Simulation summary

gaseous dimanganese decacarbonyl (Mn2(CO)10), Mn atom (bonded to 5 C and Mn; one of 2 alike), molecule in isolation by PBEsol ΔSCF on r²SCAN+rVV10 geometries (remark: its lab check passed, but lacked some of these elements; less sure for a transition metal in a compound) => core-level Mn 2p3/2 binding-energy shift (relative to Mn bonded to 8 C in gaseous Mn(MeCp)(CO)3) 0.79 eV